PBEsol run on MgHfTa₂O₈ (P2, No. 3) finished: ⟨d⟩ from the Hf site to its 6 NNs = 2.080 Å
rVV10 run on VHfS4 (C2/m) finished: ⟨d⟩ from the Hf site to its 6 NNs = 2.537 Å